Relaxed structures from a DFT study of the reaction O-H* + Sn(tBu)(NMe2)3 → O-Sn(tBu)(NMe2)2* + HNMe2 (first ligand exchange) on hydroxylated bixbyite In2O3(111), with 3.4 bridging OH per nm²

They can include metastable forms and reference structures, such as a clean host or a free molecule. Learned potentials proposed many of the starting structures, and made any amorphous part.

A slab (C10H39In48N3O78Sn), relaxed in r2SCAN+rVV10 with the first 49 atoms held:
179
Lattice="14.3236 0 0 -7.1618 12.4046 0 0 0 30" pbc="T T F"
H 4.276 0.312 6.001
H 11.913 3.546 6
H 5.291 8.563 6
H 0.086 6.326 6.257
H -1.729 9.163 6.256
H 1.632 9.319 6.257
O 4.125 0.157 6.938
O 12.12 3.493 6.937
O 5.232 8.755 6.94
O -0.043 6.332 7.211
O 1.694 9.202 7.21
O -1.659 9.272 7.21
O 3.449 5.996 7.622
O -3.697 6.417 7.621
O 0.241 12.394 7.621
O 8.838 3.029 7.812
O 5.363 3.233 7.812
O 7.277 6.14 7.812
O 10.528 0.131 7.859
O 2.008 3.218 7.858
O 8.942 9.053 7.859
In -1.904 5.331 8.169
In 3.492 8.091 8.17
In -1.595 11.385 8.169
In 3.666 1.933 8.328
In 7.031 1.986 8.265
In 10.812 2.209 8.328
In 9.084 5.096 8.264
In 5.364 5.319 8.264
In 7 8.26 8.328
In -0.003 8.269 8.389
In 1.7 5.216 8.525
In -3.497 8.32 8.525
In 1.79 11.269 8.525
In 0.347 2.245 8.673
In -5.394 10.978 8.673
In 5.04 11.583 8.672
O 1.87 0.644 8.817
O 12.826 1.298 8.816
O 6.782 10.46 8.818
O -0.257 4.351 9.133
O 3.517 10.007 9.134
O -3.268 10.448 9.133
O 5.279 0.783 9.196
O 11.002 4.181 9.196
O 5.197 7.437 9.195
O -1.653 7.294 9.305
O 1.667 7.327 9.305
O -0.021 10.185 9.306
O 7.332 2.22 10.338
O 5.457 4.946 10.32
O 8.721 5.178 10.335
O 3.472 2.352 10.51
O 7.466 8.196 10.514
O 10.536 1.826 10.561
O 1.938 4.906 10.69
O -3.905 8.266 10.686
O 1.956 11.65 10.717
O 0.295 2.027 10.842
O -5.561 11.142 10.834
O 5.258 11.641 10.842
In 2.059 0.874 11.144
In 12.543 1.342 11.146
In 6.889 10.176 11.139
In 5.414 1.288 11.199
In 10.5 4.02 11.205
In 5.58 7.05 11.195
In 0.009 4.148 11.305
In -3.585 10.33 11.293
In 3.561 10.301 11.325
In 7.162 4.107 11.358
In 3.808 4.23 11.44
In -2.059 7.385 11.447
In 1.792 6.971 11.478
In 8.911 6.966 11.456
In 0.278 10.501 11.495
In 8.749 1.17 11.56
O -1.601 9.541 11.749
O -0.28 6.259 11.772
O -1.921 3.384 11.941
O 1.875 9.044 11.873
O 5.215 9.016 11.909
O -3.269 12.386 11.931
O 10.839 5.903 12.122
O 3.769 6.432 12.121
O 6.865 0.086 12.171
O 5.565 3.062 12.342
O 8.893 3.264 12.393
O 7.005 6.004 12.375
O 12.682 0.943 13.288
O 1.649 0.994 13.287
O 7.217 10.461 13.27
O 3.307 4.098 13.449
O -3.906 10.18 13.441
O 0.274 3.958 13.487
O 9.026 7.454 13.464
O 3.677 10.663 13.451
O 9.063 0.769 13.668
O -1.882 7.616 13.742
O 0.328 10.303 13.818
In -0.339 6.042 13.937
O 1.493 6.999 13.851
In -1.801 9.685 13.909
In -1.669 3.068 14.099
In 5.4 9.387 14.05
In -3.719 12.349 14.08
In 2.056 9.167 14.188
In -7.131 12.385 14.172
In 3.496 6.091 14.304
In 10.662 6.333 14.312
In 7.176 0.049 14.405
In 10.934 0.176 14.383
In 5.178 3.224 14.406
In 7.287 6.279 14.446
In 8.764 9.279 14.442
In 1.891 2.943 14.466
In 8.958 2.952 14.466
O 6.982 2.212 14.81
O -1.989 5.067 14.784
O 3.832 8.164 14.768
O -1.897 11.585 14.772
O 8.964 5.038 14.908
O 5.45 5.275 14.893
O 3.667 1.847 15.03
O 10.915 2.263 15.003
O 6.936 8.294 15.04
O 0.035 1.938 15.385
O -5.467 11.402 15.379
O 5.617 11.425 15.386
O 2.21 4.752 15.73
H -0.512 8.017 15.736
O -4.059 8.139 15.675
O 2.829 11.317 15.937
H 3.606 10.758 16.059
H -0.106 1.947 16.338
H -0.787 9.7 16.262
H 5.787 11.363 16.332
H -5.39 11.534 16.33
H 1.511 6.909 16.522
C -0.261 8.768 16.495
N 1.19 8.996 16.528
H 2.517 4.631 16.634
H -4.18 8.002 16.619
H 5.718 0.923 16.777
H 9.375 1.205 16.805
N 7.613 0 16.857
H 7.831 2.098 16.874
H 2.926 7.869 16.935
C 1.849 7.792 17.074
C 8.371 1.218 17.232
H 4.595 9.702 17.298
H -1.481 11.644 17.309
C 6.238 0.169 17.377
H -0.667 8.403 17.442
H 11.498 0.077 17.557
Sn 1.575 10.762 17.681
H 1.628 7.626 18.135
H 8.467 1.318 18.323
H 6.239 0.506 18.416
C 4.433 9.77 18.378
C 4.173 12.254 18.612
H 4.067 8.793 18.698
H 5.422 9.909 18.839
C 3.504 10.899 18.833
H 10.747 0.669 19.03
H 5.148 12.262 19.121
H 0.116 8.279 19.218
N 0.23 10.387 19.263
C -0.103 9.122 19.869
H 0.469 12.388 19.898
H -1.177 9.065 20.117
C 0.024 11.444 20.225
C 3.226 10.716 20.319
H -1.047 11.637 20.404
H 2.671 9.8 20.528
H 2.662 11.551 20.736
H 0.446 8.952 20.815
H 4.18 10.661 20.862
H 0.47 11.204 21.206

A slab (C10H39In48N3O78Sn), relaxed in r2SCAN+rVV10 with the first 49 atoms held:
179
Lattice="14.3236 0 0 -7.1618 12.4046 0 0 0 30" pbc="T T F"
H 4.276 0.312 6.001
H 11.913 3.546 6
H 5.291 8.563 6
H 0.086 6.326 6.257
H -1.729 9.163 6.256
H 1.632 9.319 6.257
O 4.125 0.157 6.938
O 12.12 3.493 6.937
O 5.232 8.755 6.94
O -0.043 6.332 7.211
O 1.694 9.202 7.21
O -1.659 9.272 7.21
O 3.449 5.996 7.622
O -3.697 6.417 7.621
O 0.241 12.394 7.621
O 8.838 3.029 7.812
O 5.363 3.233 7.812
O 7.277 6.14 7.812
O 10.528 0.131 7.859
O 2.008 3.218 7.858
O 8.942 9.053 7.859
In -1.904 5.331 8.169
In 3.492 8.091 8.17
In -1.595 11.385 8.169
In 3.666 1.933 8.328
In 7.031 1.986 8.265
In 10.812 2.209 8.328
In 9.084 5.096 8.264
In 5.364 5.319 8.264
In 7 8.26 8.328
In -0.003 8.269 8.389
In 1.7 5.216 8.525
In -3.497 8.32 8.525
In 1.79 11.269 8.525
In 0.347 2.245 8.673
In -5.394 10.978 8.673
In 5.04 11.583 8.672
O 1.87 0.644 8.817
O 12.826 1.298 8.816
O 6.782 10.46 8.818
O -0.257 4.351 9.133
O 3.517 10.007 9.134
O -3.268 10.448 9.133
O 5.279 0.783 9.196
O 11.002 4.181 9.196
O 5.197 7.437 9.195
O -1.653 7.294 9.305
O 1.667 7.327 9.305
O -0.021 10.185 9.306
O 7.335 2.219 10.338
O 5.458 4.947 10.319
O 8.721 5.177 10.335
O 3.472 2.352 10.508
O 7.462 8.196 10.515
O 10.536 1.826 10.561
O 1.938 4.904 10.69
O -3.906 8.266 10.685
O 1.957 11.651 10.72
O 0.293 2.024 10.842
O -5.559 11.143 10.831
O 5.256 11.64 10.845
In 2.061 0.874 11.139
In 6.89 10.175 11.136
In 5.416 1.288 11.198
In 12.541 1.34 11.15
In 10.5 4.019 11.205
In 5.578 7.055 11.197
In 0.009 4.146 11.305
In -3.584 10.329 11.291
In 3.56 10.308 11.335
In 7.162 4.107 11.357
In 3.809 4.23 11.438
In -2.059 7.384 11.446
In 1.791 6.968 11.475
In 8.91 6.965 11.455
In 0.279 10.501 11.495
In 8.752 1.171 11.566
O -1.599 9.54 11.746
O -0.28 6.258 11.77
O -1.921 3.382 11.942
O 1.876 9.042 11.869
O 5.209 9.023 11.917
O -3.266 12.385 11.927
O 10.84 5.902 12.12
O 3.768 6.431 12.118
O 6.869 0.087 12.171
O 5.564 3.063 12.339
O 8.893 3.264 12.393
O 7.003 6.005 12.375
O 12.675 0.938 13.295
O 1.654 0.998 13.28
O 7.232 10.454 13.257
O 3.308 4.098 13.448
O -3.901 10.178 13.437
O 0.275 3.956 13.486
O 9.026 7.452 13.461
O 3.649 10.663 13.482
O 9.068 0.768 13.677
O -1.882 7.615 13.74
O 0.334 10.302 13.818
In -0.34 6.038 13.936
O 1.492 6.997 13.851
In -1.798 9.684 13.905
In -1.669 3.066 14.099
In 5.4 9.393 14.059
In -3.717 12.348 14.075
In 2.061 9.154 14.174
In -7.124 12.382 14.154
In 3.501 6.089 14.303
In 10.662 6.333 14.31
In 7.177 0.052 14.403
In 10.932 0.178 14.419
In 5.178 3.225 14.402
In 7.288 6.281 14.446
In 8.768 9.278 14.436
In 1.892 2.944 14.465
In 8.96 2.955 14.467
O 6.983 2.215 14.799
O -1.989 5.065 14.781
O 3.838 8.155 14.765
O -1.893 11.584 14.763
O 8.965 5.04 14.909
O 5.453 5.273 14.894
O 3.668 1.847 15.028
O 10.916 2.272 15.008
O 6.94 8.296 15.041
O 5.644 11.385 15.349
O 0.038 1.933 15.38
O -5.459 11.406 15.371
O 2.209 4.757 15.731
H -0.418 8.018 15.658
O -4.058 8.139 15.674
O 2.893 11.433 16.082
H 3.634 10.824 16.18
H -0.099 1.941 16.333
H -0.78 9.661 16.251
H 5.846 11.253 16.28
H -5.37 11.547 16.319
H 1.703 6.98 16.506
C -0.215 8.745 16.453
N 1.224 9.039 16.523
H 2.52 4.631 16.632
H -4.201 7.993 16.613
H 5.687 0.949 16.715
N 7.582 0.033 16.865
H 9.348 1.234 16.859
H 7.803 2.131 16.865
C 1.919 7.871 17.105
H 2.998 8.031 17.078
C 6.191 0.209 17.343
C 8.33 1.256 17.252
H -1.522 11.68 17.28
H -0.617 8.322 17.376
Sn 1.516 10.794 17.714
H 4.656 9.742 17.773
H 4.86 11.519 17.805
H 1.604 7.664 18.133
H 8.386 1.365 18.344
H 6.162 0.569 18.374
C 4.621 10.637 18.403
H 10.63 0.618 19.104
C 3.283 10.843 19.103
H 0.001 8.282 19.174
N 0.066 10.396 19.21
H 5.411 10.529 19.158
H 3.084 8.744 19.685
C -0.301 9.127 19.789
C 3.32 12.2 19.807
H -1.392 9.051 19.935
H 0.221 12.401 19.853
C 3.072 9.74 20.134
C -0.149 11.432 20.192
H -1.22 11.56 20.423
H 2.416 12.395 20.383
H 4.163 12.216 20.513
H 2.132 9.859 20.67
H 0.156 8.971 20.784
H 3.885 9.776 20.871
H 0.354 11.214 21.153

A slab (C10H39In48N3O78Sn), relaxed in r2SCAN+rVV10 with the first 49 atoms held:
179
Lattice="14.3236 0 0 -7.1618 12.4046 0 0 0 30" pbc="T T F"
H 4.276 0.312 6.001
H 11.913 3.546 6
H 5.291 8.563 6
H 0.086 6.326 6.257
H -1.729 9.163 6.256
H 1.632 9.319 6.257
O 4.125 0.157 6.938
O 12.12 3.493 6.937
O 5.232 8.755 6.94
O -0.043 6.332 7.211
O 1.694 9.202 7.21
O -1.659 9.272 7.21
O 3.449 5.996 7.622
O -3.697 6.417 7.621
O 0.241 12.394 7.621
O 8.838 3.029 7.812
O 5.363 3.233 7.812
O 7.277 6.14 7.812
O 10.528 0.131 7.859
O 2.008 3.218 7.858
O 8.942 9.053 7.859
In -1.904 5.331 8.169
In 3.492 8.091 8.17
In -1.595 11.385 8.169
In 3.666 1.933 8.328
In 7.031 1.986 8.265
In 10.812 2.209 8.328
In 9.084 5.096 8.264
In 5.364 5.319 8.264
In 7 8.26 8.328
In -0.003 8.269 8.389
In 1.7 5.216 8.525
In -3.497 8.32 8.525
In 1.79 11.269 8.525
In 0.347 2.245 8.673
In -5.394 10.978 8.673
In 5.04 11.583 8.672
O 1.87 0.644 8.817
O 12.826 1.298 8.816
O 6.782 10.46 8.818
O -0.257 4.351 9.133
O 3.517 10.007 9.134
O -3.268 10.448 9.133
O 5.279 0.783 9.196
O 11.002 4.181 9.196
O 5.197 7.437 9.195
O -1.653 7.294 9.305
O 1.667 7.327 9.305
O -0.021 10.185 9.306
O 7.332 2.219 10.338
O 5.456 4.945 10.32
O 8.721 5.176 10.334
O 3.472 2.352 10.51
O 7.465 8.196 10.513
O 10.536 1.826 10.561
O 1.938 4.907 10.691
O -3.905 8.266 10.685
O 1.956 11.65 10.717
O 0.295 2.027 10.842
O -5.561 11.142 10.834
O 5.258 11.641 10.841
In 2.059 0.874 11.143
In 12.543 1.341 11.146
In 6.889 10.175 11.138
In 5.414 1.287 11.199
In 10.5 4.019 11.205
In 5.58 7.05 11.196
In 0.009 4.149 11.306
In -3.585 10.329 11.293
In 3.561 10.301 11.325
In 7.161 4.106 11.358
In 3.808 4.23 11.441
In -2.059 7.385 11.447
In 1.791 6.971 11.479
In 8.91 6.965 11.454
In 0.278 10.501 11.495
In 8.749 1.17 11.561
O -1.601 9.541 11.749
O -0.281 6.26 11.773
O -1.921 3.384 11.941
O 1.874 9.044 11.874
O 5.215 9.016 11.909
O -3.269 12.385 11.93
O 10.839 5.903 12.12
O 3.768 6.432 12.121
O 6.866 0.086 12.172
O 5.565 3.061 12.342
O 8.892 3.264 12.393
O 7.003 6.002 12.374
O 12.683 0.943 13.288
O 1.65 0.995 13.286
O 7.218 10.461 13.27
O 3.307 4.098 13.448
O -3.905 10.178 13.441
O 0.274 3.959 13.488
O 9.023 7.453 13.459
O 3.677 10.663 13.45
O 9.063 0.769 13.668
O -1.885 7.617 13.746
O 0.329 10.304 13.819
In -0.341 6.043 13.939
O 1.492 7.001 13.853
In -1.799 9.686 13.909
In -1.669 3.069 14.099
In 5.399 9.387 14.05
In -3.72 12.348 14.079
In 2.056 9.168 14.192
In -7.13 12.385 14.172
In 3.495 6.091 14.304
In 10.659 6.334 14.311
In 7.177 0.048 14.408
In 10.934 0.176 14.383
In 5.178 3.223 14.406
In 7.286 6.278 14.444
In 8.764 9.278 14.439
In 1.891 2.944 14.465
In 8.957 2.952 14.467
O 6.983 2.211 14.811
O -1.991 5.067 14.782
O 3.832 8.164 14.769
O -1.897 11.585 14.772
O 8.963 5.038 14.907
O 5.45 5.275 14.893
O 3.667 1.847 15.03
O 10.915 2.263 15.003
O 6.936 8.293 15.038
O 0.034 1.938 15.385
O -5.464 11.406 15.376
O 5.618 11.422 15.383
O 2.211 4.752 15.73
O -4.07 8.134 15.679
H -0.52 8.015 15.761
O 2.831 11.315 15.936
H 3.61 10.758 16.059
H -0.108 1.948 16.337
H -0.783 9.709 16.258
H 5.786 11.358 16.33
H -5.38 11.543 16.326
H 1.499 6.909 16.527
C -0.263 8.778 16.506
N 1.19 8.998 16.533
H 2.517 4.632 16.634
H -4.242 7.971 16.611
H 5.717 0.911 16.787
H 9.373 1.205 16.806
H 7.826 2.094 16.875
H 2.92 7.863 16.936
N 0.454 12.399 16.861
C 1.843 7.791 17.078
C 8.369 1.217 17.235
H 4.605 9.692 17.289
H -1.475 11.63 17.314
C 6.241 0.158 17.384
H 11.509 0.07 17.546
H -0.669 8.436 17.462
Sn 1.584 10.762 17.686
H 1.625 7.627 18.14
H 8.466 1.318 18.325
H 6.242 0.491 18.424
C 4.44 9.756 18.369
C 4.195 12.243 18.601
H 4.064 8.781 18.683
H 5.428 9.882 18.835
C 3.521 10.891 18.827
H 10.778 0.66 19.029
H 5.176 12.245 19.099
H 0.122 8.291 19.244
N 0.25 10.398 19.28
H 7.655 -0.001 19.902
C -0.056 9.135 19.904
H -1.116 9.089 20.208
C 0.056 11.46 20.24
C 3.251 10.711 20.315
H -1.014 11.65 20.432
H 2.7 9.793 20.527
H 2.687 11.544 20.733
H 0.535 8.961 20.823
H 4.207 10.659 20.853
H 0.515 11.226 21.215

A slab (C10H39In48N3O78Sn), relaxed in r2SCAN+rVV10 with the first 49 atoms held:
179
Lattice="14.3236 0 0 -7.1618 12.4046 0 0 0 30" pbc="T T F"
H 4.276 0.312 6.001
H 11.913 3.546 6
H 5.291 8.563 6
H 0.086 6.326 6.257
H -1.729 9.163 6.256
H 1.632 9.319 6.257
O 4.125 0.157 6.938
O 12.12 3.493 6.937
O 5.232 8.755 6.94
O -0.043 6.332 7.211
O 1.694 9.202 7.21
O -1.659 9.272 7.21
O 3.449 5.996 7.622
O -3.696 6.416 7.621
O 0.241 12.394 7.621
O 8.838 3.029 7.812
O 5.363 3.233 7.812
O 7.277 6.14 7.812
O 10.528 0.13 7.859
O 2.008 3.218 7.858
O 8.942 9.052 7.859
In -1.904 5.331 8.169
In 3.492 8.091 8.17
In -1.595 11.385 8.169
In 3.666 1.933 8.328
In 7.031 1.986 8.265
In 10.812 2.209 8.328
In 9.084 5.096 8.264
In 5.364 5.319 8.264
In 7 8.26 8.328
In -0.003 8.269 8.389
In 1.7 5.216 8.525
In -3.497 8.32 8.525
In 1.79 11.269 8.525
In 0.347 2.245 8.673
In -5.394 10.978 8.673
In 5.04 11.583 8.672
O 1.87 0.644 8.817
O 12.826 1.298 8.816
O 6.782 10.46 8.818
O -0.257 4.351 9.133
O 3.517 10.007 9.134
O -3.268 10.448 9.133
O 5.279 0.783 9.196
O 11.002 4.181 9.196
O 5.198 7.437 9.195
O -1.653 7.294 9.305
O 1.667 7.327 9.305
O -0.021 10.185 9.306
O 7.314 2.243 10.33
O 5.444 4.946 10.33
O 8.72 5.213 10.329
O 10.55 1.846 10.525
O 3.483 2.342 10.525
O 7.445 8.214 10.525
O 1.942 4.884 10.69
O -3.906 8.277 10.69
O 1.956 11.645 10.69
O 0.293 2.025 10.844
O -5.557 11.135 10.845
O 5.257 11.646 10.844
In 2.059 0.869 11.164
In 5.415 1.278 11.208
In 12.537 1.349 11.164
In 10.505 4.051 11.208
In 5.559 7.072 11.207
In 6.882 10.184 11.165
In 0 4.142 11.312
In -3.578 10.33 11.312
In 3.571 10.335 11.312
In 7.159 4.134 11.362
In 8.762 1.198 11.465
In 3.816 4.214 11.465
In 1.785 6.926 11.455
In 8.901 6.99 11.465
In -2.06 7.393 11.455
In 0.268 10.488 11.455
O -0.293 6.259 11.777
O 1.883 9.022 11.778
O -1.598 9.525 11.777
O -1.931 3.395 11.948
O 5.183 9.035 11.948
O -3.259 12.376 11.948
O 6.876 0.046 12.14
O 10.841 5.933 12.14
O 3.76 6.423 12.139
O 5.602 3.04 12.376
O 8.886 3.332 12.376
O 6.991 6.03 12.376
O 1.659 0.974 13.293
O 12.646 0.951 13.293
O 7.173 10.477 13.293
O 9.136 0.846 13.468
O 0.273 3.965 13.484
O 3.324 4.067 13.468
O 9.019 7.489 13.468
O -3.867 10.183 13.485
O 3.587 10.659 13.485
O 1.49 6.975 13.823
O -1.869 7.623 13.822
O 0.372 10.208 13.823
In -0.355 6.033 13.955
In 2.111 9.081 13.956
In -1.763 9.692 13.955
In -1.672 3.042 14.113
In 5.359 9.436 14.113
In -3.694 12.328 14.113
In 14.321 -0.001 14.211
In 7.332 0.004 14.331
In 3.497 6.05 14.331
In 10.65 6.348 14.331
In 8.966 2.952 14.444
In 5.232 3.16 14.444
In 7.28 6.29 14.444
In 10.851 0.172 14.458
In 1.883 2.918 14.458
In 8.745 9.312 14.458
O -2.005 5.047 14.795
O 3.789 8.145 14.796
O -1.791 11.614 14.795
O 7.055 2.12 14.905
O 8.956 5.051 14.905
O 5.467 5.231 14.905
O 3.681 1.832 15.044
O 10.892 2.272 15.044
O 6.905 8.298 15.044
O 0.053 1.94 15.369
O -5.511 11.386 15.369
O 5.451 11.482 15.369
O 2.192 4.768 15.73
O -4.131 8.119 15.73
O 1.933 11.921 15.732
H -0.041 1.868 16.358
H 5.56 11.437 16.358
H -5.528 11.504 16.358
H 2.496 4.675 16.638
H -4.362 7.903 16.638
H 1.861 12.235 16.638
H 3.614 0.161 17.288
H 2.337 1.354 17.349
H 11.979 1.352 17.345
H 12.373 3.055 17.287
H 5.485 9.191 17.29
H 7.157 9.701 17.345
C 2.78 0.523 17.898
C 12.476 2.15 17.896
C 6.218 9.733 17.898
H 0.218 3.834 17.967
H -3.957 10.297 17.967
H 3.727 10.68 17.966
N -0.426 1.842 18.084
N 5.774 11.119 18.085
N -5.36 11.851 18.085
C 0.268 2.99 18.666
C -4.713 10.675 18.666
C 4.433 11.146 18.666
H 3.199 0.895 18.846
H 11.943 2.326 18.843
H 1.321 2.763 18.84
H 6.333 9.184 18.845
H -5.437 9.876 18.84
H 4.102 12.172 18.839
Sn 14.319 0.001 18.921
H -0.175 3.324 19.617
H 4.365 10.596 19.617
H -4.203 10.892 19.617
C 14.319 0.003 21.123
H 2.169 0.182 21.259
H 12.157 0.285 21.285
H 1.32 1.734 21.284
H 13.076 1.796 21.254
H 6.225 10.434 21.259
H 7.993 10.395 21.29
C 1.268 0.692 21.607
C 13.086 0.762 21.606
C 7.116 10.962 21.609
H 1.292 0.687 22.705
H 13.078 0.789 22.704
H 7.096 10.944 22.707

A slab (C8H32In48N2O78Sn), relaxed in r2SCAN+rVV10 with the first 49 atoms held:
169
Lattice="14.3236 0 0 -7.1618 12.4046 0 0 0 30" pbc="T T F"
H 4.276 0.312 6.001
H 11.913 3.546 6
H 5.291 8.563 6
H 0.086 6.326 6.257
H -1.729 9.163 6.256
H 1.632 9.319 6.257
O 4.125 0.157 6.938
O 12.12 3.493 6.937
O 5.232 8.755 6.94
O -0.043 6.332 7.211
O 1.694 9.202 7.21
O -1.659 9.272 7.21
O 3.449 5.996 7.622
O -3.697 6.417 7.621
O 0.241 12.394 7.621
O 8.838 3.029 7.812
O 5.363 3.233 7.812
O 7.277 6.14 7.812
O 10.528 0.131 7.859
O 2.008 3.218 7.858
O 8.942 9.053 7.859
In -1.904 5.331 8.169
In 3.492 8.091 8.17
In -1.595 11.385 8.169
In 3.666 1.933 8.328
In 7.031 1.986 8.265
In 10.812 2.209 8.328
In 9.084 5.096 8.264
In 5.364 5.319 8.264
In 7 8.26 8.328
In -0.003 8.269 8.389
In 1.7 5.216 8.525
In -3.497 8.32 8.525
In 1.79 11.269 8.525
In 0.347 2.245 8.673
In -5.394 10.978 8.673
In 5.04 11.583 8.672
O 1.87 0.644 8.817
O 12.826 1.298 8.816
O 6.782 10.46 8.818
O -0.257 4.351 9.133
O 3.517 10.007 9.134
O -3.268 10.448 9.133
O 5.279 0.783 9.196
O 11.002 4.181 9.196
O 5.197 7.437 9.195
O -1.653 7.294 9.305
O 1.667 7.327 9.305
O -0.021 10.185 9.306
O 7.313 2.257 10.322
O 5.456 4.944 10.325
O 8.721 5.219 10.327
O 10.557 1.848 10.52
O 3.477 2.34 10.525
O 7.45 8.22 10.524
O 1.938 4.885 10.691
O -3.908 8.282 10.689
O 1.96 11.637 10.69
O 0.295 2.022 10.849
O -5.56 11.143 10.849
O 5.248 11.644 10.852
In 2.054 0.872 11.179
In 5.41 1.286 11.201
In 12.541 1.343 11.161
In 10.507 4.054 11.205
In 5.566 7.076 11.205
In 6.883 10.192 11.165
In 0.005 4.14 11.312
In -3.583 10.336 11.309
In 3.556 10.309 11.332
In 8.76 1.202 11.431
In 7.164 4.141 11.366
In 3.819 4.217 11.448
In 1.791 6.935 11.464
In 8.903 6.992 11.46
In -2.057 7.396 11.451
In 0.281 10.474 11.466
O -0.287 6.255 11.778
O 1.881 9.009 11.826
O -1.61 9.534 11.759
O -1.927 3.387 11.947
O 5.202 9.043 11.942
O -3.264 12.386 11.959
O 6.873 0.056 12.111
O 10.85 5.933 12.131
O 3.767 6.407 12.113
O 5.607 3.039 12.372
O 8.89 3.348 12.373
O 6.992 6.038 12.38
O 12.669 0.942 13.301
O 1.65 0.974 13.329
O 7.195 10.486 13.314
O 9.145 0.877 13.426
O 0.272 3.944 13.499
O 3.334 4.055 13.452
O 9.031 7.485 13.462
O -3.876 10.202 13.496
O 3.565 10.632 13.501
O -1.864 7.631 13.801
O 0.35 10.24 13.772
In -0.353 6.03 13.944
O 1.499 6.952 13.856
In -1.766 9.703 13.928
In -1.685 3.053 14.107
In 2.08 9.072 14.096
In 5.377 9.423 14.104
In -3.673 12.343 14.121
In 7.155 12.393 14.242
In 7.33 0.028 14.272
In 3.528 6.032 14.298
In 10.657 6.348 14.321
In 10.853 0.172 14.396
In 8.978 2.95 14.44
In 5.244 3.155 14.441
In 1.9 2.925 14.464
In 7.288 6.287 14.451
In 8.758 9.293 14.468
O 3.865 8.09 14.708
O -2.003 5.057 14.781
O -1.78 11.617 14.808
O 7.062 2.119 14.897
O 8.966 5.048 14.9
O 5.485 5.214 14.904
O 10.906 2.26 15.036
O 3.687 1.835 15.058
O 6.933 8.298 15.056
O 0.027 1.931 15.413
O -5.492 11.403 15.415
O 5.425 11.429 15.37
O -4.099 8.123 15.72
O 1.912 12.077 15.68
O 2.235 4.735 15.751
H -0.196 7.949 16.048
H -0.496 9.682 16.312
H 5.135 11.246 16.293
H -0.123 1.939 16.364
H -5.441 11.508 16.371
N 1.529 9.08 16.518
H 2.637 4.555 16.607
H -4.334 7.912 16.628
H 1.939 7.025 16.728
C 0.086 8.821 16.651
H 3.323 8.079 16.998
C 2.255 7.976 17.173
Sn 1.936 11.017 17.297
H 11.038 0.857 17.422
H 7.6 1.335 17.449
H -1.218 11.769 17.371
H -0.202 8.601 17.687
N 3.954 11.18 17.826
C 11.45 0.162 18.161
H 12.542 0.284 18.154
H 2.038 7.928 18.25
C -0.93 11.562 18.407
C 7.853 1.045 18.472
H 4.28 9.238 18.582
H -1.134 10.512 18.62
H 8.869 1.387 18.682
C 0.512 11.95 18.71
C 4.506 10.274 18.828
H 5.598 10.375 18.85
H 7.179 1.586 19.148
H -1.589 12.16 19.051
H 11.102 0.464 19.161
H 4.142 10.48 19.847
C 0.893 11.572 20.136
H 0.782 10.502 20.324
H 1.921 11.856 20.377
H 0.236 12.099 20.841
